Computed values

crystal; space group; theory; result
NdRe4Si2; Pnnm; DFT (PBEsol); "Drude plasma frequency 2.7 eV; vF,rms 0.31 ×10⁶ m/s; spin-summed Fermi-level DOS 0.45 per eV per atom; λ 0.47; transport electron-phonon coupling constant 0.42; λtr-weighted median phonon energy 15 meV"
Sc2GeSe; R-3m; DFT (r2SCAN); "plasma energy ħω_p along a 2.5 eV; Drude plasma energy ħω_p in the c direction 2.3 eV"
Li2AgSn; F-43m; PBEsol with spin–orbit coupling; "Drude plasma frequency 6.5 eV; vF,rms 1.02 ×10⁶ m/s; spin-summed Fermi-level DOS 0.26 per eV per atom; λ 0.34; transport electron-phonon coupling constant 0.33; λtr-weighted median phonon energy 14 meV"
Sc3Se4; C2/m; DFT (r2SCAN); "Drude plasma frequency 3.1 eV; vF,rms 0.49 ×10⁶ m/s; ω_log 19 meV; ħω̄_2 22 meV; electron-phonon coupling constant λ times mean square phonon energy 130 meV²; energy below which phonons contribute 50% of the EPC constant λ 21 meV"
SrRh6SiAs3; P-6m2; DFT (r2SCAN); "plasma energy ħω_p along a 3.5 eV; Drude plasma energy ħω_p in the c direction 3.2 eV"
Sc5Sb4Te; I4/m; PBEsol with spin–orbit coupling; "plasma energy ħω_p along a 3.3 eV; Drude plasma energy ħω_p in the c direction 3.4 eV"
La5P4S; Immm; DFT (r2SCAN); "plasma energy ħω_p along a 3.0 eV; ωp (E ∥ b) 3.1 eV; Drude plasma energy ħω_p in the c direction 2.7 eV"
Ti3Mn2Pt; P4/mmm; PBEsol with spin–orbit coupling; "Drude plasma frequency 3.1 eV; vF,rms 0.33 ×10⁶ m/s; spin-summed Fermi-level DOS 0.46 per eV per atom; λ 0.29; transport electron-phonon coupling constant 0.23; λtr-weighted median phonon energy 25 meV"
MgPd2; Pnma; DFT (r2SCAN); "Drude plasma frequency 4.7 eV; vF,rms 0.79 ×10⁶ m/s; spin-summed Fermi-level DOS 0.20 per eV per atom; λ 0.09; transport electron-phonon coupling constant 0.09; λtr-weighted median phonon energy 14 meV"
DyNiGe; Pnma; DFT (r2SCAN); "plasma energy ħω_p along a 3.2 eV; ωp (E ∥ b) 4.2 eV; Drude plasma energy ħω_p in the c direction 3.3 eV"
3R-CaSi2; R-3m; DFT (r2SCAN); "Drude plasma frequency 2.1 eV; vF,rms 0.37 ×10⁶ m/s; ω_log 27 meV; ħω̄_2 33 meV; electron-phonon coupling constant λ times mean square phonon energy 150 meV²; energy below which phonons contribute 50% of the EPC constant λ 28 meV"
TaMo3; Immm; DFT (r2SCAN); "Drude plasma frequency 7.2 eV; vF,rms 0.86 ×10⁶ m/s; spin-summed Fermi-level DOS 0.42 per eV per atom; λ 0.24; transport electron-phonon coupling constant 0.23; λtr-weighted median phonon energy 25 meV"
BaSi6; Cmcm; DFT (r2SCAN); "plasma energy ħω_p along a 6.7 eV; ωp (E ∥ b) 2.6 eV; Drude plasma energy ħω_p in the c direction 2.3 eV"
Pd2In3; P-3m1; DFT (r2SCAN); "plasma energy ħω_p along a 6.2 eV; Drude plasma energy ħω_p in the c direction 4.9 eV"
Ca3Zn3Al; Cmcm; DFT (r2SCAN); "Drude plasma frequency 3.5 eV; vF,rms 0.45 ×10⁶ m/s; spin-summed Fermi-level DOS 0.54 per eV per atom; λ 0.34; transport electron-phonon coupling constant 0.36; λtr-weighted median phonon energy 15 meV"
HfTi2O; Cmmm; PBEsol with spin–orbit coupling; "Drude plasma frequency 3.6 eV; vF,rms 0.39 ×10⁶ m/s; spin-summed Fermi-level DOS 0.47 per eV per atom; λ 0.24; transport electron-phonon coupling constant 0.27; λtr-weighted median phonon energy 26 meV"
Ta2Si; I4/mcm; DFT (r2SCAN); "Drude plasma frequency 3.6 eV; vF,rms 0.41 ×10⁶ m/s; spin-summed Fermi-level DOS 0.47 per eV per atom; λ 0.40; transport electron-phonon coupling constant 0.42; λtr-weighted median phonon energy 15 meV"
Mg3Ir; P63cm; DFT (r2SCAN); "Drude plasma frequency 4.5 eV; vF,rms 0.65 ×10⁶ m/s; spin-summed Fermi-level DOS 0.33 per eV per atom; λ 0.23; transport electron-phonon coupling constant 0.23; λtr-weighted median phonon energy 12 meV"
MgAg4Zn4; I4/mmm; DFT (r2SCAN); "Drude plasma frequency 8.5 eV; vF,rms 1.33 ×10⁶ m/s; spin-summed Fermi-level DOS 0.25 per eV per atom; λ 0.38; transport electron-phonon coupling constant 0.37; λtr-weighted median phonon energy 10 meV"
BaSrGa2Ge2; P63/mmc; DFT (r2SCAN); "plasma energy ħω_p along a 3.1 eV; Drude plasma energy ħω_p in the c direction 3.4 eV"
filled beta-Mn-type Mo3Pd2N; -; DFT (r2SCAN); "Drude plasma frequency 1.5 eV; vF,rms 0.21 ×10⁶ m/s; spin-summed Fermi-level DOS 0.25 per eV per atom; λ 0.26; transport electron-phonon coupling constant 0.25; λtr-weighted median phonon energy 21 meV"
Nb10Si6C; P-31m; DFT (r2SCAN); "Drude plasma frequency 3.4 eV; vF,rms 0.37 ×10⁶ m/s; ω_log 23 meV; ħω̄_2 27 meV; electron-phonon coupling constant λ times mean square phonon energy 350 meV²; energy below which phonons contribute 50% of the EPC constant λ 21 meV"
Pr3Ni4Ge4; Immm; DFT (r2SCAN); "Drude plasma frequency 3.5 eV; vF,rms 0.36 ×10⁶ m/s; ω_log 12 meV; ħω̄_2 15 meV; electron-phonon coupling constant λ times mean square phonon energy 120 meV²; energy below which phonons contribute 50% of the EPC constant λ 12 meV"
Y2HfN3; P-3m1; DFT (r2SCAN); "Drude plasma frequency 5.2 eV; vF,rms 0.88 ×10⁶ m/s; spin-summed Fermi-level DOS 0.18 per eV per atom; λ 0.38; transport electron-phonon coupling constant 0.45; λtr-weighted median phonon energy 50 meV"
Nb6AlTe; Pm-3; PBEsol with spin–orbit coupling; "Drude plasma frequency 2.8 eV; vF,rms 0.18 ×10⁶ m/s; ω_log 19 meV; ħω̄_2 21 meV; electron-phonon coupling constant λ times mean square phonon energy 600 meV²; energy below which phonons contribute 50% of the EPC constant λ 19 meV"
PrNiGe3; Cmmm; DFT (r2SCAN); "Drude plasma frequency 3.9 eV; vF,rms 0.66 ×10⁶ m/s; spin-summed Fermi-level DOS 0.26 per eV per atom; λ 0.43; transport electron-phonon coupling constant 0.45; λtr-weighted median phonon energy 12 meV"
Mg2PtAg; Fm-3m; PBEsol with spin–orbit coupling; "Drude plasma frequency 7.3 eV; vF,rms 1.02 ×10⁶ m/s; spin-summed Fermi-level DOS 0.32 per eV per atom; λ 0.26; transport electron-phonon coupling constant 0.26; λtr-weighted median phonon energy 9.2 meV"
NdZn3; Pnma; DFT (r2SCAN); "plasma energy ħω_p along a 3.3 eV; ωp (E ∥ b) 3.2 eV; Drude plasma energy ħω_p in the c direction 3.4 eV"
Pr7Pt3; P63mc; DFT (r2SCAN); "plasma energy ħω_p along a 1.8 eV; Drude plasma energy ħω_p in the c direction 2.0 eV"
Ca5YZn6; Cmmm; DFT (r2SCAN); "Drude plasma frequency 4.8 eV; vF,rms 0.59 ×10⁶ m/s; spin-summed Fermi-level DOS 0.60 per eV per atom; λ 0.45; transport electron-phonon coupling constant 0.49; λtr-weighted median phonon energy 9.6 meV"
Zr6Bi2P; P-62m; DFT (r2SCAN); "plasma energy ħω_p along a 2.0 eV; Drude plasma energy ħω_p in the c direction 2.8 eV"
ZrIrSi; Pnma; DFT (r2SCAN); "Drude plasma frequency 2.9 eV; vF,rms 0.31 ×10⁶ m/s; ω_log 17 meV; ħω̄_2 22 meV; electron-phonon coupling constant λ times mean square phonon energy 330 meV²; energy below which phonons contribute 50% of the EPC constant λ 15 meV"